Computed values

Within PBEsol (partly with r2SCAN force constants) + T-matrix and Boltzmann transport, a substitutional Sb impurity at the C site in 4H-SiC (P6$_3$mc) (polytype 4H, site C_h, q = +1, N$_{def}$ = 1E20 cm^-3, carrier scattering excluded, direction-averaged) (remark: the same calculation in r2SCAN missed its lab check on dopants that give free carriers; the defect's scattering is probably a little low; from a small supercell, whose images affect the defect strongly) is found to have a lattice thermal conductivity κ$_L$ at 300 K for a boundary mean free path of 20 nm of 23.5 W/mK, a lattice thermal conductivity κ$_L$ at 300 K for a boundary mean free path of 100 nm of 47.8 W/mK and a lattice thermal conductivity κ$_L$ at 300 K for a boundary mean free path of 1000 nm of 75.3 W/mK.

Within r2SCAN ΔSCF on r2SCAN+rVV10 geometries, a Si atom (in a molecule with no bond to the surface; bonded to 2 H and 2 N) of intact adsorbed SiH2(NEt2)2 on non-crystalline SiO$_2$ carrying 4.1 OH per nm² of surface (adsorbate coverage of 0.69 per nm²) (remark: not checked against measurements; one small patch, and a learned potential made the glass; the surface is metastable, as it has a lower form) is found to have a core-level Si 2p3/2 binding-energy shift (relative to Si bonded to 2 H and 2 N in gaseous SiH2(NEt2)2) of 0.19 eV, an initial-state part of the Si 2p3/2 shift (relative to Si bonded to 2 H and 2 N in gaseous SiH2(NEt2)2) of 0.97 eV and a final-state (screening) part of the Si 2p3/2 shift (relative to Si bonded to 2 H and 2 N in gaseous SiH2(NEt2)2) of -0.78 eV.

Within r²SCAN, a Zn atom (neighbours O at 1.91, 1.95, 2.05 and 2.07 Å; nearest metal Ga at 3.08 Å; 4.02 Å from the defect) at interstitial H (charge 0; as H on metal; nearest metals Zn at 1.7 Å, Zn at 2.8 Å, Ga at 3.2 Å, Ga at 3.3 Å and Ga at 3.4 Å) in amorphous oxide of Ga and Zn in the atomic ratio 2:1 (remark: a learned potential made the glass; this form is never the stable one in HSE06) is found to have a s-projected atomic spin population (PAW sphere) of 0.000 electrons, a spin-up minus spin-down p occupancy of the atom's PAW sphere of 0.001 electrons and a spin-up minus spin-down d occupation in the atom's PAW sphere of 0.008 electrons.

Within r²SCAN, C on O's site next to interstitial H in beta-Ga2O3 (C2/m) (in its lowest form at each charge) (remark: not checked against measurements) is found to have a V$_{rel}$ (q = +1, E$_F$ = VBM) of 8.4 Å^3, an Ω$_{rel}$ for q = +1 with E$_F$ at the conduction-band minimum of 15.6 Å^3, a linear strain dependence of the formation energy under in-plane biaxial tension on (001), defect charge +1, Fermi level pinned at the valence band edge of -273 meV/% and a strain coefficient of the formation energy for uniaxial stress along [100], tension positive, charge state q = +1, E$_F$ = VBM of -112 meV/%.